DFT results

1. monoclinic NiP₂O₆ (nickel(II) metaphosphate) (space group C2/c): HSEsol calculated widest gap near the Fermi level 5.594 eV, calculated gap between filled and empty levels 5.594 eV, largest spin moment on one atom 1.780 μB